At the PBEsol level, Hf$_2$GaN (P6$_3$/mmc) shows a ρ$_{calc}$ of 12.10 g/cm³, an E$_{compound}$ − E$_{competing}$ phases of 8 meV per atom and a total density of states (TDOS) at E$_F$ of 0.28 per eV per atom.

According to r2SCAN, Zr$_6$C$_5$O (C2/m) has a bulk modulus K of 227 GPa.

According to r2SCAN+D4, HgAs$_2$ (C2/m) has a bulk modulus K of 35 GPa.

According to the study of a defect (r2SCAN, against HSE06's band edges), Ni$_{\mathrm{i}}$ in orthorhombic Sc$_2$Mo$_3$O$_{12}$ has a defect formation energy E$_f$ (E$_F$ at midgap, most favorable chemical potentials) of -0.04 eV and an interstitial E$_f$ at E$_F$ = E$_g$/2 (elemental chemical potential) of -0.04 eV.

According to r2SCANh, La$_{11}$In$_8$Ga$_{12}$HfO$_{48}$ (F222) (without spin polarization) has a ρ$_{calc}$ of 6.56 g/cm³.

At the HSE06 level, SnSb2Te4 (R-3m) shows a calculated band gap of 0.5 eV.

According to r2SCAN+rVV10, CsDyS2 (P63/mmc) has a Wulff shape elongation of 1, a Wulff shape flatness of 1.01, an area fraction of the dominant facet family in the Wulff shape of 47 %, a Wulff-averaged surface energy of 0.62 J/m², an energy of formation of a 5 nm nanocrystal of -2.040 eV/atom and an ECS sphericity of 0.93.

According to r2SCAN+rVV10, In3Te2Se2 (C2/m) has a volume per atom of 28 Å³/atom.